Simulation summary

| crystal | space group | observed | functional | result |
|---|---|---|---|---|
| BaO4Sn3 | P-62c | - | r²SCAN | ordinary index of refraction no (E ⊥ c) 2.320; index of refraction for c-polarized light 2.394 |
| Li7O6Ta | R3 | - | r²SCAN | ordinary index of refraction no (E ⊥ c) 1.786; index of refraction for c-polarized light 1.824 |
| InSbSe3 | Cmc2_1 | - | r2SCAN and r2SCAN+rVV10 | n (E ∥ a) 3.724; n (E ∥ b) 3.048; index of refraction for c-polarized light 3.509 |
| AsKSn | P6_3mc | - | r2SCAN and r2SCAN+rVV10 | ordinary index of refraction no (E ⊥ c) 3.164; index of refraction for c-polarized light 2.493 |
| Ag2HgS2Se2Si | C2 | - | r²SCAN | index of refraction (polarization at polar angle 67° from z, azimuth 0° from x) 2.690; n (E ∥ b) 2.803; index of refraction (polarization at polar angle 23° from z, azimuth 180° from x) 2.810 |
| BeSb2Si | I-42d | - | r2SCAN and r2SCAN+rVV10 | ordinary index of refraction no (E ⊥ c) 3.487; index of refraction for c-polarized light 3.472 |
| AsBiN | Cm | - | r2SCAN and r2SCAN+rVV10 | index of refraction (polarization at polar angle 1° from z, azimuth 0° from x) 2.061; n (E ∥ b) 3.596; n (E ∥ a) 3.604 |
| LaMgNO | Pca2_1 | - | r²SCAN | n (E ∥ a) 2.366; n (E ∥ b) 2.166; index of refraction for c-polarized light 2.340 |
| InTe3Y | Ama2 | - | r2SCAN and r2SCAN+rVV10 | n (E ∥ a) 2.852; n (E ∥ b) 2.473; index of refraction for c-polarized light 2.939 |
| hexagonal BaBr2 | P-62m | BaBr2 (Pnma): refractive index = 1.75 (single value), refractive index = 1.75 (at 589 nm, 298 K) | r2SCAN and r2SCAN+rVV10 | ordinary index of refraction no (E ⊥ c) 1.882; index of refraction for c-polarized light 1.857 |
| ClO8PPr4 | Pmn2_1 | - | r²SCAN | n (E ∥ a) 1.854; n (E ∥ b) 1.944; index of refraction for c-polarized light 1.949 |
| Ga3AlN4 | Pm | - | r²SCAN | index of refraction (polarization at polar angle 4° from z, azimuth 0° from x) 2.239; n (E ∥ b) 2.242; index of refraction (polarization at polar angle 86° from z, azimuth 180° from x) 2.272 |
| Bi6O16P2Ti | C2 | - | r²SCAN | index of refraction (polarization at polar angle 69° from z, azimuth 0° from x) 2.171; n (E ∥ b) 2.235; index of refraction (polarization at polar angle 21° from z, azimuth 180° from x) 2.258 |
| GaMoO6Sc | P4_2nm | - | r²SCAN | ordinary index of refraction no (E ⊥ c) 2.357; index of refraction for c-polarized light 2.435 |
| As2CO5 | P1 | - | r2SCAN and r2SCAN+rVV10 | index of refraction (polarization at polar angle 61° from z, azimuth 168° from x) 1.706; index of refraction (polarization at polar angle 56° from z, azimuth −80° from x) 1.803; index of refraction (polarization at polar angle 48° from z, azimuth 48° from x) 1.918 |
| CeHf3O8 | P1 | - | r²SCAN | index of refraction (polarization at polar angle 75° from z, azimuth −115° from x) 2.291; index of refraction (polarization at polar angle 18° from z, azimuth 98° from x) 2.308; index of refraction (polarization at polar angle 80° from z, azimuth −23° from x) 2.344 |
| CdSe2Zn | R3m | - | r2SCAN and r2SCAN+rVV10 | ordinary index of refraction no (E ⊥ c) 2.550; index of refraction for c-polarized light 2.573 |
| BaSeS2 | P-421m | - | r2SCAN and r2SCAN+rVV10 | ordinary index of refraction no (E ⊥ c) 2.531; index of refraction for c-polarized light 2.466 |
| BaGa2Se6Si | P1 | - | r2SCAN and r2SCAN+rVV10 | index of refraction (polarization at polar angle 52° from z, azimuth −163° from x) 2.463; index of refraction (polarization at polar angle 61° from z, azimuth −47° from x) 2.468; index of refraction (polarization at polar angle 51° from z, azimuth 69° from x) 2.554 |
| Al3CaLaO7 | P2_1 | - | r²SCAN | index of refraction (polarization at polar angle 81° from z, azimuth 0° from x) 1.762; index of refraction (polarization at polar angle 9° from z, azimuth 180° from x) 1.769; n (E ∥ b) 1.773 |
| AlAs3In2 | I-4m2 | - | r2SCAN and r2SCAN+rVV10 | ordinary index of refraction no (E ⊥ c) 3.256; index of refraction for c-polarized light 3.236 |
| Ag2Se4W | I-42m | - | r2SCAN and r2SCAN+rVV10 | ordinary index of refraction no (E ⊥ c) 2.684; index of refraction for c-polarized light 2.524 |
| AuPS2 | Pm | - | r2SCAN and r2SCAN+rVV10 | index of refraction (polarization at polar angle 3° from z, azimuth 180° from x) 2.410; index of refraction (polarization at polar angle 87° from z, azimuth 0° from x) 2.751; n (E ∥ b) 2.841 |
| rhombohedral Ca3SiO5 | R3m | refractive index = 1.723 (hatrurite, at 589 nm, in the basal plane), refractive index = 1.716 (hexagonal, at 589 nm, along c) | r²SCAN | ordinary index of refraction no (E ⊥ c) 1.742; index of refraction for c-polarized light 1.738 |
| BeCN2 | Cm | - | r²SCAN | index of refraction (polarization at polar angle 75° from z, azimuth 0° from x) 1.638; index of refraction (polarization at polar angle 15° from z, azimuth 180° from x) 2.127; n (E ∥ b) 2.247 |
| As2Ca4S | I-42d | - | r²SCAN | ordinary index of refraction no (E ⊥ c) 2.674; index of refraction for c-polarized light 2.705 |
| W7MoSe16 | P-6m2 | - | r²SCAN | ordinary index of refraction no (E ⊥ c) 3.822; index of refraction for c-polarized light 2.524 |
| Zn3InAlSe6 | R3 | - | r²SCAN | ordinary index of refraction no (E ⊥ c) 2.489; index of refraction for c-polarized light 2.521 |
| orthorhombic Bi4O12Ti3 | Aea2 | Bi4O12Ti3 (phase not stated): refractive index = 2.59 (single crystal), refractive index = 2.6725 (at 589 nm) | r²SCAN | n (E ∥ a) 2.561; n (E ∥ b) 2.459; index of refraction for c-polarized light 2.468 |
| LaSbSrTe | R3m | - | r²SCAN | ordinary index of refraction no (E ⊥ c) 3.075; index of refraction for c-polarized light 2.864 |
| AgInSiSe4 | I-4 | - | r²SCAN | ordinary index of refraction no (E ⊥ c) 2.670; index of refraction for c-polarized light 2.651 |
| AlGaMgO4 | P4_122 | - | r²SCAN | ordinary index of refraction no (E ⊥ c) 1.799; index of refraction for c-polarized light 1.798 |